MgNiSn3 (space group C2/m, No. 12) was studied in r²SCAN, where its intraband plasma frequency equals 4.65 eV, its RMS Fermi velocity equals 7.15 ×10⁵ m/s, its ρ·λ equals 17.5 ×10⁻¹⁶ Ω m², its minimum plasma frequency equals 3.07 eV, its maximum plasma frequency equals 5.98 eV and its product of bulk resistivity and mean free path (ρ0λ) along the optimal axis equals 11.4 ×10⁻¹⁶ Ω m². Within r²SCAN, GdCuSb2 (space group P4/nmm, No. 129) is found to have a mean net atomic charge of Gd from Bader analysis of 1.55 e, a mean net atomic charge of Cu from Bader analysis of -0.10 e and a mean net atomic charge of Sb from Bader analysis of -0.73 e. Cs3Gd(PO4)2 (space group P21, No. 4) was studied in r²SCAN, where its b-axis hole effective mass equals 40 m_0. Within r²SCAN, MgPdIn4 (space group I4/mcm, No. 140) is found to have a first-neighbor distance r(Mg–Pd) of 2.76 Å and a first-neighbor distance r(Pd–In) of 2.90 Å. Within r²SCAN+rVV10, Rb2CdGeBr6 (space group R-3, No. 148) is found to have an average electron effective mass of 0.31 m_0. Within r²SCAN+U shifted to the HSE06 gap, BaTi4O6 (space group Pmm2) is found to have a refractive index along the a axis at 589 nm of 2.11, a refractive index for 589 nm light polarised parallel to the b-axis of 2.38 and a refractive index along the c axis at 589 nm of 2.75. Within r²SCAN, the 193Ir Mössbauer spectrum of BaIrGa4 (space group Pmma) is found to have an Ir isomer shift relative to Ir metal of 0.20 mm/s. orthorhombic VIr was studied in r²SCAN, where its imaginary part of the interband dielectric function at 3 eV equals 38 and its imaginary part of the interband dielectric function at 5 eV equals 13. plutonium diselenide (space group P4/nmm, No. 129) was studied in r²SCAN, where its μ0M equals 0.81 T and its spin polarisation P(EF) equals 78 %. MgTa2Ni9 (space group P4/mmm, No. 123) was studied in r²SCAN, where its Re(ε) at 633 nm equals 5.8 and its imaginary permittivity ε″ at 633 nm equals 39. Sr2InPuO6 (space group P21/c) was studied in r²SCAN+U, where its mean net atomic charge of Sr from Bader analysis equals 1.62 e, its mean net atomic charge of In from Bader analysis equals 1.96 e, its mean net atomic charge of Pu from Bader analysis equals 2.56 e and its mean net atomic charge of O from Bader analysis equals -1.29 e. Within r²SCAN, Sc2NpO6 (space group P42/mnm) is found to have a formation energy from the elements of -3.50 eV per atom. Within r²SCAN+rVV10, Rb3ScAs2 (space group Ibam, No. 72) is found to have an average electron effective mass of 0.45 m_0. Within r²SCAN, RbNaPuO3 (space group P21/m, No. 11) is found to have an average volume per atom of 17.6 Å^3/atom. Na2Tl3InBr6 (space group C2/m, No. 12) was studied in r²SCAN+rVV10, where its electron effective mass mn* (density of states) equals 0.62 m_0, its effective conduction band density of states (300 K) equals 1.2e+19 per cm³, its spacing of the two lowest CBs equals 0.25 eV, its mh* equals 0.51 m_0, its effective hole mass for density of states calculations equals 1.0 m_0 and its Nv at 300 K equals 2.6e+19 per cm³. Within r²SCAN, Th3Ge2 (space group P4/mbm, No. 127) is found to have a mean net atomic charge of Th from Bader analysis of 1.02 e and a mean net atomic charge of Ge from Bader analysis of -1.53 e.